Calculated properties

compound	space group	method	remark	energy relative to the P31m ordering with 67% unlike pairs [meV per atom]
Ag3AlGa2S6	P31c, trigonal	rSCAN	doubtful: it includes the strain energy of another functional's geometry	-0.060